DFT results

According to DFT (PBEsol), TiHgCu2SSe3 [Cm] (+4.5% shear strain between [001] and [010]) has a calculated minimum direct band gap of 0.326 eV.